Calculated properties

HSE06 predicts that MnNpI6 in P-31m has a calculated Eg^dir of 1.96 eV.
HSE06 gives PaCs3Te4 in Cmmm a calculated Eg^dir of 1.67 eV, a calculated Eg (with SOC) of 1.29 eV and a calculated SOC-corrected minimum direct gap of 1.49 eV.
HSE06 gives NbFr3TeS3 in R3m a calculated Eg^dir of 3.01 eV, a calculated Eg (with SOC) of 2.77 eV and a calculated SOC-corrected minimum direct gap of 2.82 eV.
HSE06 predicts that TlLiS2 in I-42d has a calculated Eg^dir of 2.17 eV, a calculated Eg (with SOC) of 2.15 eV and a calculated SOC-corrected minimum direct gap of 2.15 eV.
r²SCAN predicts that TbFrO2 in P6_3/mmc (remark: 4f levels left out) has a calculated Eg^dir of 3.40 eV, a calculated Eg (with SOC) of 3.09 eV and a calculated SOC-corrected minimum direct gap of 3.33 eV.
HSE06 gives C18H18N4NiO6 in P-1 a calculated Eg^dir of 3.54 eV.
HSE06 gives Rb2CmNb2O7 in Cmcm a calculated Eg^dir of 0.70 eV.
HSE06 gives SnBeF4 in P2_1/m a calculated Eg^dir of 5.83 eV, a calculated Eg (with SOC) of 5.61 eV and a calculated SOC-corrected minimum direct gap of 5.80 eV.
HSE06 predicts that Pu2NaCl6 in P4_2/mnm has a calculated Eg^dir of 0.38 eV.
GW (G0W0@HSE06) gives GeMoO4 in I41md a calculated Eg^dir of 1.39 eV, a calculated Eg (with SOC) of 0.86 eV, a magnitude of the valence-band-edge exchange splitting of 2.40 eV, a CBM splitting between the two spin channels of 0.71 eV, a renormalisation factor Z at the valence-band maximum of 0.74 and a quasiparticle renormalization factor Z at the CBM of 0.75.
HSE06 gives C16H11OCl in P1 a calculated Eg^dir of 3.02 eV and a calculated Eg (with SOC) of 3.02 eV.
HSE06 predicts that K4H2S in I4_1/amd has a calculated Eg^dir of 4.35 eV and a calculated Eg (with SOC) of 4.34 eV.